Simulation summary

r²SCAN gives orthorhombic Ba2SiO4 (space group Pnma) a net magnetic moment of 0.0 μB per atom.
r²SCAN gives cubic perovskite potassium niobate a net magnetic moment of 0.0 μB per atom.
r²SCAN+rVV10 gives K8HC15O(OH)7 (space group P-1) a net magnetic moment of 0.0 μB per atom.
HSE gives Ga3AlO6 (space group R-3) a net magnetic moment of 0.0 μB per atom.
r²SCAN predicts that barium hexagallate (BaGa12O19) (space group P63mc) has a net magnetic moment of 0.0 μB per atom.
r²SCAN gives tantalum molybdenum boride (TaMoB3) (space group Cmcm) a net magnetic moment of 0.0 μB per atom.
GGA-PBEsol gives hafnium tantalum carbide (HfTa2C3) (space group Immm) a net magnetic moment of 0.0 μB per atom.
HSEsol gives barium cadmium zinc selenide (BaCd18Zn17Se36) (space group Fmm2) a net magnetic moment of 0.0 μB per atom.
r²SCAN gives zirconium niobium nitride (ZrNb3N4) (space group Pm-3m) a net magnetic moment of 0.0 μB per atom.
r²SCAN predicts that molybdenum osmium silicide (Mo5OsSi12) (space group C2/m) has a net magnetic moment of 0.0 μB per atom.
r²SCAN gives intermetallic ReAl2 (space group Immm) a net magnetic moment of 0.0 μB per atom.
r²SCAN gives cobalt arsenide (Co10As3) (space group P63/mmc) a net magnetic moment of 1.3 μB per atom.
GGA-PBEsol predicts that TaWCN (space group Pmm2) has a net magnetic moment of 0.0 μB per atom.
r²SCAN predicts that DyGaO3 (space group P63cm) (remark: 4f moments left out) has a net magnetic moment of 0.0 μB per atom.
r²SCAN predicts that nickel platinum telluride (Ni7Pt4Te) (space group Immm) (remark: the magnetic order is undecided) has a net magnetic moment of 0.6 μB per atom.
r²SCAN+rVV10 predicts that cesium indium iodide (Cs3InI4) (space group Im-3m) has a net magnetic moment of 0.0 μB per atom.
r²SCAN gives columbite iridium oxide a net magnetic moment of 0.0 μB per atom.
r²SCAN gives iridium copper hydride (IrCu3H) (space group Imma) a net magnetic moment of 0.0 μB per atom.
HSE gives Zn2AlPN4 (space group Pc) a net magnetic moment of 0.0 μB per atom.
r²SCAN+U predicts that BaW2O6 (space group C2/m) (remark: the magnetic order is undecided) has a net magnetic moment of 0.2 μB per atom.
GGA-PBEsol gives CsHf4O7N (space group C2/c) a net magnetic moment of 0.0 μB per atom.
r²SCAN gives yttrium scandium titanium germanide (Y2ScTiGe2) (space group Cm) a net magnetic moment of 0.4 μB per atom.
r²SCAN predicts that potassium silver vanadium sulfide (KAg2VS4) (space group I-42m) has a net magnetic moment of 0.0 μB per atom.
GGA-PBEsol predicts that CaSc2O3F (space group Cmcm) has a net magnetic moment of 0.0 μB per atom.